First-principles data

crystal, space group, case, method, result
Ag2 Hg1 S4 Si1, Pmn21, -, DFT-PBEsol, calculated smallest direct gap 0.563 eV
Ba3 O9 Rh2 Sr1, P-3m1, at a pressure of 6 GPa, CHGNet 0.3.0 (machine-learned potential), volume 15.4 Å³/atom
Li2 Na1 O9 Ta3, P-3m1, -, DFT-PBEsol, calculated band gap 2.18 eV
Au3 Ta1, Pmmn, -, DFT-r2SCAN, density 18.58 g/cm³; mean distance to the nearest neighbour 2.787 Å; lattice constant a 4.716 Å; lattice constant b 6.092 Å; lattice constant c 4.802 Å; mean distance from the Au site to its 12 nearest neighbours 2.906 Å